Computed values

At the r2SCAN on HSE06 geometries level, Hf on Si's site next to Zr on Si's site in α-quartz SiO2 (P3221) (charge -1, spin 1/2, about C1 symmetry, nucleus: O with 1 Si at 1.59 Å and 1 Zr at 1.97 Å, 1.97 Å from the atom with the most spin) (remark: a lower, rearranged state exists) shows a ¹⁷O C_Q of -2.46 MHz and a site spin magnetisation (Voronoi-cell integration) of 0.021 electrons.
According to r2SCAN on HSE06 geometries, an yttrium atom occupying a germanium lattice site (Y_Ge) in rutile GeO₂ (No. 136) (charge +1, spin 1, about C2v symmetry, nucleus: O with 3 Ge at 1.88 to 1.92 Å, 2.59 Å from the atom with the most spin, mean of 4 alike) has a ¹⁷O C_Q of 6.96 MHz and a site spin magnetisation (Voronoi-cell integration) of 0.059 electrons.
At the r2SCAN on HSE06 geometries level, a nickel atom occupying a lanthanum lattice site (Ni_La) in hexagonal La₂O₃ (No. 164) (charge -2, spin 1/2, about C1 symmetry, nucleus: O with 4 La at 2.32 to 2.69 Å, 3.36 Å from the atom with the most spin) shows a ¹⁷O C_Q of -1.48 MHz and a site spin magnetisation (Voronoi-cell integration) of 0.012 electrons.
According to r2SCAN on HSE06 geometries, a complex of a strontium atom occupying a hafnium lattice site and the oxygen vacancy (Sr_Hf–V_O) in ferroelectric orthorhombic HfO₂ (charge +1, spin 1/2, on the O site with 3 Hf at a mean 2.10 Å, about C1 symmetry, nucleus: O with 3 Hf at 2.10 to 2.19 Å and 1 O at 2.19 Å, 2.19 Å from the atom with the most spin) (remark: this charge is never the stable one; the electron may be partly the host's own) has a ¹⁷O C_Q of -6.50 MHz and a site spin magnetisation (Voronoi-cell integration) of 0.439 electrons.
At the r2SCAN on HSE06 geometries level, a complex of a carbon atom occupying an oxygen lattice site and an iron atom occupying a gallium lattice site (C_O–Fe_Ga) in beta-Ga₂O₃ (charge +1, spin 2, on the Ga site with 6 O at a mean 2.00 Å and the O site with 3 Ga at a mean 1.87 Å, about Cs symmetry, nucleus: O with 3 Ga at 1.87 to 2.09 Å and 1 Fe at 2.01 Å, 2.01 Å from the atom with the most spin) (remark: may be spin-contaminated) shows a ¹⁷O C_Q of -2.35 MHz and a site spin magnetisation (Voronoi-cell integration) of 0.095 electrons.
At the DD-PBE0 on HSE06 geometries level, a complex of a germanium atom occupying a zirconium lattice site and a strontium atom occupying a zirconium lattice site (Ge_Zr–Sr_Zr) in monoclinic ZrO₂ (charge -1, spin 1/2, about C1 symmetry, nucleus: O with 3 Zr at 2.05 to 2.18 Å, 2.72 Å from the atom with the most spin) (remark: this charge is never the stable one; the sign means little, as η is near 1) shows a ¹⁷O C_Q of -0.64 MHz.
According to r2SCAN on HSE06 geometries, a vanadium atom occupying a titanium lattice site in anatase TiO₂ (charge +2, spin 1/2, about C1 symmetry, nucleus: O with 3 Ti at 1.91 to 2.00 Å, 2.72 Å from the atom with the most spin, mean of 2 alike) (remark: a lower, rearranged state exists; the sign means little, as η is near 1) has a ¹⁷O C_Q of -0.97 MHz.
At the PBEsol on HSE06 geometries level, a complex of a magnesium atom occupying an aluminum lattice site and a silicon atom occupying an aluminum lattice site (Mg_Al–Si_Al) in α-Al₂O₃ (No. 167) (charge -1, spin 1/2, about C1 symmetry, nucleus: O with 1 Si at 1.73 Å and 3 Al at 1.89 to 2.09 Å, 1.73 Å from the atom with the most spin) (remark: this charge is never the stable one; the sign means little, as η is near 1) shows a ¹⁷O C_Q of -2.71 MHz.
According to r2SCAN on HSE06 geometries, a complex of a gallium atom occupying a magnesium lattice site and the magnesium vacancy (Ga_Mg–V_Mg) in rock-salt MgO (charge +2, spin 3/2, about C2v symmetry, nucleus: O with 6 Mg at 2.07 to 2.16 Å, 2.93 Å from the atom with the most spin, mean of 4 alike) has a ¹⁷O C_Q of -0.85 MHz and a site spin magnetisation (Voronoi-cell integration) of 0.042 electrons.
At the r2SCAN on HSE06 geometries level, a complex of the yttrium vacancy and a hydrogen interstitial defect (V_Y–Hᵢ) in C-type Y₂O₃ (charge -1, spin 1/2, on the Y site with 6 O at a mean 2.28 Å, about C1 symmetry, nucleus: O with 3 Y at 2.15 to 2.19 Å, 3.25 Å from the atom with the most spin, mean of 2 alike) (remark: this charge is never the stable one) shows a ¹⁷O C_Q of -1.87 MHz and a site spin magnetisation (Voronoi-cell integration) of 0.037 electrons.
At the r2SCAN on HSE06 geometries level, a complex of an aluminum atom occupying a hafnium lattice site and an aluminum atom occupying a zirconium lattice site (Al_Hf–Al_Zr) in ordered Hf₀.₅Zr₀.₅O₂ (No. 7) (polar orthorhombic phase, Hf and Zr in alternate (001) planes, charge -1, spin 1/2, about C1 symmetry, nucleus: O with 2 Hf at 2.00 to 2.19 Å and 1 Zr at 2.14 Å, 2.69 Å from the atom with the most spin) (remark: this charge is never the stable one) shows a ¹⁷O C_Q of 1.70 MHz and a site spin magnetisation (Voronoi-cell integration) of 0.062 electrons.
At the PBEsol on HSE06 geometries level, a complex of a lanthanum atom occupying a zirconium lattice site and a hydrogen interstitial defect (La_Zr–Hᵢ) in ZrSiO₄ (No. 141) (charge -1, spin 1/2, about C1 symmetry, nucleus: O with 1 H at 0.99 Å, 1 Si at 1.68 Å, 1 Zr at 2.36 Å and 1 La at 2.57 Å, 2.36 Å from the atom with the most spin) (remark: this charge is never the stable one; the sign means little, as η is near 1) shows a ¹⁷O C_Q of -5.74 MHz.
According to PBEsol on HSE06 geometries, a complex of a copper atom occupying a zinc lattice site and a lithium atom occupying a zinc lattice site (Cu_Zn–Li_Zn) in wurtzite ZnO (No. 186) (charge -1, spin 1/2, about Cs symmetry, nucleus: O with 3 Zn at 1.95 to 1.96 Å and 1 Cu at 2.00 Å, 2.0 Å from the atom with the most spin) (remark: the sign means little, as η is near 1) has a ¹⁷O C_Q of -1.20 MHz.
At the r2SCAN on HSE06 geometries level, a complex of a silicon-on-hafnium antisite defect and an yttrium atom occupying a hafnium lattice site (Si_Hf–Y_Hf) in HfSiO₄ (No. 141) (charge -2, spin 1/2, about C1 symmetry, nucleus: O with 2 Si at 1.65 to 1.74 Å and 1 Y at 2.32 Å, 1.74 Å from the atom with the most spin) shows a ¹⁷O C_Q of -4.25 MHz and a site spin magnetisation (Voronoi-cell integration) of 0.041 electrons.
According to r2SCAN on HSE06 geometries, a complex of a hafnium atom occupying an indium lattice site and a magnesium atom occupying an indium lattice site (Hf_In–Mg_In) in cubic In₂O₃ (charge +1, spin 1/2, on the In site with 6 O at a mean 2.18 Å and the In site with 6 O at a mean 2.19 Å, about C1 symmetry, nucleus: O with 4 In at 2.13 to 2.32 Å, 2.66 Å from the atom with the most spin) has a ¹⁷O C_Q of -2.09 MHz and a site spin magnetisation (Voronoi-cell integration) of 0.156 electrons.
At the r2SCAN on HSE06 geometries level, a technetium atom occupying a titanium lattice site (Tc_Ti) in antiferrodistortive TiSrO₃ (charge +1, spin 1, about C1 symmetry, nucleus: O with 1 Ti at 1.90 Å, 1 Tc at 2.01 Å and 2 Sr at 2.71 to 2.75 Å, 2.01 Å from the atom with the most spin) (remark: some of the distortion may be the host's own) shows a ¹⁷O C_Q of -2.70 MHz and a site spin magnetisation (Voronoi-cell integration) of 0.072 electrons.